Compound	Case	Functional	Remark	Result
clean tungsten (110) surface	reaction C6H5S* + H2O → PhSH + OH* at a full inhibitor layer of benzenethiol (bound by PhSH → C6H5S* + ½ H2; 2.0 per nm²), 1.48 nm² surface unit cell, gas-phase pressure of 10 Pa	transition-state theory on optB88-vdW//r²SCAN+rVV10	r2SCAN+rVV10 missed its lab check on layers' densities and losses	Arrhenius activation energy of the reaction from the adsorbed state (250 °C) 0.79 eV; log10 of the rate constant of the reaction from the adsorbed state in s⁻¹ (250 °C) 3.7; log10 of the reverse rate constant in s⁻¹ (250 °C) 11.7; Arrhenius activation energy of desorption of the gaseous product (250 °C) 2.55 eV; log10 of the rate constant of desorption of the gaseous product in s⁻¹ (250 °C) -4.7; log10 of the reaction probability per collision (250 °C) -25.2
amorphous HfO2 surface with an OH density of 6.7 nm⁻²	H2O adsorbed on a full inhibitor layer of 1-hexyne (bound by BuCCH + OH* → C6H9* + H2O; 5.0 per nm²), supercell area of 1.19 nm²	transition-state theory on optB88-vdW//r²SCAN+rVV10	r2SCAN+rVV10 missed its lab check on layers' densities and losses; one patch of a glass that a learned potential made; the reference surface relaxed to a lower form	Arrhenius activation energy of molecular desorption (250 °C) 0.79 eV; log10 of the rate constant of molecular desorption in s⁻¹ (150 °C) 7.3; log10 of the rate constant of molecular desorption in s⁻¹ (250 °C) 9.1; log10 of the rate constant of molecular desorption in s⁻¹ (350 °C) 10.3; log10 of the rate constant of molecular desorption in s⁻¹ (450 °C) 11.1
clean copper (111) surface	reaction Ta(NtBu)(NMe2)3 → C10H26N4Ta* + H* (by C-H scission; Ta(NtBu)(NMe2)3 = (tert-butylimido)tris(dimethylamido)tantalum) at a full inhibitor layer of aniline (bound by aniline → C6H6N* + ½ H2; 5.4 per nm²), less one molecule per cell,, 1.48 nm² surface unit cell, gas-phase pressure of 10 Pa	transition-state theory on r²SCAN+rVV10	not checked against measurements; a product has no bond to the surface, and might desorb; with estimated vibrations	log10 of the reverse rate constant in s⁻¹ (250 °C) 3.6
bare TiN(100) surface	Mo(CO)6 adsorbed on a full inhibitor layer of (dimethylamino)dimethyl(octyl)silane (bound by SiMe2(nOct)(NMe2) → SiC12H28N* + ½ H2; 1.1 per nm²), supercell area of 1.78 nm²	rev-vdW-DF2//r²SCAN+rVV10	not checked against measurements	molecular adsorption energy (negative if bound) -0.72 eV
SiO2 (amorphous, dried, strained exposed Si, 1.4 free OH/nm²)	HfCl4 adsorbed on a full inhibitor layer of (dimethylamino)trimethylsilane (bound by SiMe3(NMe2) → SiC3H9* + C2H6N*; 0.7 per nm²), 1.45 nm² surface unit cell, gas-phase pressure of 10 Pa	transition-state theory on ωB97M-V//r²SCAN+rVV10	not checked against measurements; one patch of a glass that a learned potential made; the slab has a lower form; with estimated vibrations	log10 of the equilibrium fractional coverage by the intact molecule, ignoring reactions (250 °C) -4.4
clean ruthenium (0001) surface	reaction AlHMe2 → AlCH4* + CH2* + H* (in which further bonds part too; AlHMe2 = hydridodimethylaluminium), supercell area of 1.01 nm²	RPBE//r²SCAN+rVV10	not checked against measurements	reaction energy (from the separated reactants to the adsorbed products) -2.30 eV